HfMnO3 in R-3; DFT (PBEsol) (remark: without LO-TO splitting); highest Γ-point phonon frequency: 626 cm⁻¹
VTlCs2Se4 in I-42m; r2SCAN meta-GGA (remark: without LO-TO splitting); highest Γ-point phonon frequency: 380 cm⁻¹